Simulation summary

When a Si atom (bonded to 1 Cl at 2.07 Å and 3 Si at 2.30 to 2.37 Å; bonded to the added Cl; 0.9 Å into the Si from the interface) at a Si dangling bond (backed by three Si, a centre of the Pb family) with added Cl (charge 0; 0.2 Å into the Si from the interface) in a stack of SiO2 film on the Si(001) substrate in model 3 is calculated with r2SCAN ΔSCF on HSE06 geometries (remark: atoms' shifts narrowly missed their lab check; one small model of the interface; the frozen core made Si's shifts 12% too large in test molecules), the ΔBE (Si 2p, same atom, with defect minus without) is 0.69 eV.